Calculated properties

compound  symmetry  case  method  remark  common logarithm of the equilibrium P-to-host atom ratio in solid solution at 100 °C  common logarithm of the equilibrium P-to-host atom ratio in solid solution at 400 °C  common logarithm of the equilibrium P-to-host atom ratio in solid solution at 800 °C
tetragonal AlTiN2  No. 141  phosphorus interstitial defect (P_i), P takes a site of N and pushes that atom out, under 1 bar each of PH3 and H2, if no compound forms  r2SCAN+rVV10 on rescaled r2SCAN geometries  not checked against measurements; the small cell strains the interstitial, raising its energy  -101.0  -55.8  -34.7
orthorhombic ZrSi2  No. 63  phosphorus interstitial defect (P_i), P takes a site of Si and pushes that atom out, under 1 bar each of PH3 and H2, if no compound forms  r2SCAN+rVV10 on rescaled r2SCAN geometries  not checked against measurements  -36.3  -19.7  -11.8
Co  P63/mmc  P trapped at a vacancy, ferromagnetic, vacancies in equilibrium, under 1 bar each of PH3 and H2, if no compound forms  PBEsol on rescaled RPBE geometries  not checked against measurements; beyond the dilute limit, so only a formal value  18.0  10.7  7.4
trigonal Al3Ni2  No. 164  phosphorus interstitial defect (P_i), P takes a site of Al and pushes that atom out, under 1 bar of P2, if no compound forms  r²SCAN  not checked against measurements  -4.3  -4.4  -4.3